DFT results

We ran GW (G0W0 from HSE06) on BiF$_{5}$N$_{2}$ (Immm) (sheared by +2.4% between the [010] and [100] axes) and found that its calculated band gap is 6.97 eV.